Computed values

rev-vdW-DF2 gives CH3CO adsorbed on Ir(111) precovered with 15.5 Zn per nm² (1.03 nm² cell) a shortest bond from adsorbate C to surface Zn of 2.04 Å, a shortest bond from adsorbate O to surface Zn of 2.13 Å, a C-H bond length within the adsorbate of 1.10 Å, a C-C bond length within the adsorbate of 1.50 Å and a C-O bond length within the adsorbate of 1.25 Å.

r²SCAN+rVV10 gives CF2 adsorbed on the fluorinated wurtzite ZnO(10-10) surface with a surface F density of 11.9 nm⁻² (coverage 0.75 per nm², intact) (remark: the surface is metastable, as it has a lower form; at best metastable, as a reacted form is lower in r2SCAN+rVV10; a bond of the surface opens) a shortest bond from adsorbate C to surface Zn of 2.00 Å, a shortest bond from adsorbate C to surface O of 1.38 Å and a largest change in C-F bond length on adsorption of 0.118 Å.